First-principles data

When Mo on Ti's site in tetragonal SrTiO3 (I4/mcm) (charge +1, spin 1/2, about C1 symmetry, nucleus: Mo with 6 O at 1.86 to 2.02 Å, part of the defect and with the most spin) is calculated with HSE06 (remark: transition-metal guests' couplings missed their lab check; some of the distortion may be the host's own; the orbital term is left out, and may be large), the smallest-magnitude principal value of the ⁹⁵Mo hyperfine tensor is 54.3 MHz, the middle-magnitude principal component of the molybdenum-95 hyperfine interaction is 54.6 MHz, the ⁹⁵Mo principal hyperfine coupling constant of largest magnitude is 150 MHz and the ⁹⁵Mo Fermi-contact coupling AFC (core-polarization part) is 17.0 MHz.